Simulation summary

## wurtzite-type ZnO, (0001) epitaxial film, in-plane biaxial strain +2%
r²SCAN+rVV10 results
remark: the same calculation in HSE06 missed its lab check
computed energy band gap: 1.23 eV

## tetragonal (P42/nmc) Hf0.5Zr0.5O2 with Y on 6.25% of the cation sites and compensating vacancies on 1.56% of the O sites, stress-free, one quasi-random Hf15Zr15Y2O63 cell
HSE06 on r²SCAN+rVV10 geometries results
remark: not checked against measurements
computed energy band gap (counting any defect levels): 5.81 eV

## Ca+Mo co-substituted ZrO$_{2}$ with the tetragonal P42/nmc structure (cation-site fractions: 3.12% Ca, 3.12% Mo), fully relaxed, single Zr$_{30}$CaMoO$_{64}$ SQS
HSE06 results
remark: not checked against measurements
computed energy band gap (counting any defect levels): 3.98 eV

## wurtzite ZnO with Mg on 66.7% of the cation sites, (0001) film at -3% biaxial strain, one quasi-random Mg32Zn16O48 cell
HSE06 on r²SCAN+rVV10 geometries results
remark: this method missed its lab check
computed energy band gap (counting any defect levels): 4.19 eV

## MoOBr$_{3}$ (P2$_{1}$/c)
r²SCAN+rVV10//rev-vdW-DF2 results
remark: open d shells are described poorly without a U; on a k-mesh that can miss the band edges
computed energy band gap: 0.57 eV

## wurtzite GaN with 25% Sc on the cation sublattice, the Sc atoms occupying only every other basal plane, Ga$_{36}$Sc$_{12}$N$_{48}$ supercell, cell shape and volume relaxed to zero stress
HSE06 results
remark: this method missed its lab check
computed energy band gap (counting any defect levels): 3.49 eV

## vacancy-compensated Ti-doped rocksalt Al$_{0.67}$Sc$_{0.33}$N (Ti on 12.5% and vacancies on 4.17% of all cation sites), fully relaxed, single Al$_{24}$Sc$_{16}$Ti$_{6}$N$_{48}$ SQS
PBEsol results
remark: the same calculation in HSE06 missed its lab check
computed energy band gap (counting any defect levels): 0.17 eV

## ZrO$_{2}$:Al,Ta (3.12 and 3.12 cat%, respectively) in the monoclinic P21/c phase, fully relaxed, single Zr$_{30}$AlTaO$_{64}$ SQS
HSE06 results
remark: not checked against measurements
computed energy band gap (counting any defect levels): 5.17 eV

## Sc-substituted GaN in the layered hexagonal phase, kept flat, with Sc at 66.7% cation-site occupancy, fully relaxed, single Sc$_{32}$Ga$_{16}$N$_{48}$ SQS
PBEsol results
remark: the same calculation in HSE06 missed its lab check
computed energy band gap (counting any defect levels): 1.08 eV

## antipolar orthorhombic (Pbca) ZrO2 with Y on 3.12% of the cation sites, Sc on 3.12% of the cation sites and compensating vacancies on 1.56% of the O sites, stress-free, one quasi-random Zr30YScO63 cell
HSE06 on r²SCAN+rVV10 geometries results
remark: not checked against measurements
computed energy band gap (counting any defect levels): 5.00 eV

## Ca$_{3}$Zr$_{2}$O$_{7}$ (Ruddlesden-Popper), (001) film at 0% biaxial strain, space group Cmc21
DD-PBE0 on r²SCAN+rVV10 geometries results
remark: not checked against measurements
computed energy band gap: 6.22 eV

## lanthanum- and fluorine-doped TiO$_{2}$ anatase (1 La in place of titanium and 1 F in place of oxygen in 8 formula units), most stable configuration found, cell and ions fully relaxed, Cm symmetry
r²SCAN+rVV10 results
remark: not checked against measurements; functionals give different space groups
computed energy band gap: 2.60 eV

## w-Al$_{0.67}$Sc$_{0.33}$N with 12.5% Hf and 4.17% compensating vacancies on the cation sublattice, fully relaxed, single Al$_{24}$Sc$_{16}$Hf$_{6}$N$_{48}$ SQS
HSE06 on r²SCAN+rVV10 geometries results
remark: this method missed its lab check
computed energy band gap (counting any defect levels): 3.40 eV

## polar orthorhombic (Pca21) HfO2 with Mg on 3.12% of the cation sites and compensating vacancies on 1.56% of the O sites, (111) film at -3% biaxial strain, one quasi-random Hf31MgO63 cell, uniform polarization reversal with the polar and spacer layers swapping roles
HSE06 on r²SCAN+rVV10 geometries results
computed energy band gap (at the transition state): 5.62 eV

## antipolar orthorhombic (Pbca) HfO2 with Ce on 12.5% of the cation sites, with the dopants filling adjacent cation planes in turn, normal to the polar phase's c axis, Hf$_{28}$Ce$_{4}$O$_{64}$ supercell, cell shape and volume relaxed to zero stress
PBEsol results
remark: not checked against measurements
computed energy band gap (counting any defect levels): 2.13 eV

## La-doped α-PbO$_{2}$-type TiO$_{2}$ (2 La_Ti + 1 V_O per 12 f.u.), stress-free P$\bar{1}$ cell, most stable atomic arrangement found
HSE06 on r²SCAN+rVV10 geometries results
remark: not checked against measurements; the α-PbO2-type cell is probably only metastable; the α-PbO2-type cell is partly reconstructed; the α-PbO2-type cell's phonons weren't tested
computed energy band gap: 4.04 eV